* Ge2ICl7 (Cm): r2SCAN+D4 net magnetization 0.00 μ_B/atom
* Na2Mo2O7 (Cmce, #64): r2SCAN+rVV10 net magnetization 0.00 μ_B/atom
* CaSiF6 (R3m): r2SCAN net magnetization 0.00 μ_B/atom
* Cs2BaSiO4 (P21/m, #11): r2SCAN net magnetization 0.00 μ_B/atom
* BiPd2Te3 (P3m1): r2SCAN+rVV10 net magnetization 0.00 μ_B/atom
* NaBH4 (P42/nmc, #137): r2SCAN net magnetization 0.00 μ_B/atom
* Zr3CON (Imm2): r2SCAN net magnetization 0.00 μ_B/atom
* GeF3 (R-3, #148): r2SCAN net magnetization 0.00 μ_B/atom
* BaCu2Si (P63/mmc, #194): r2SCAN+rVV10 net magnetization 0.00 μ_B/atom
* ZnGaON (Pmc21, #26): r2SCAN net magnetization 0.00 μ_B/atom
* Ba2PtAuSb2 (P-6m2, #187): r2SCAN+rVV10 net magnetization 0.00 μ_B/atom
* SrPbLaF7 (Cm, #8): PBEsol net magnetization 0.00 μ_B/atom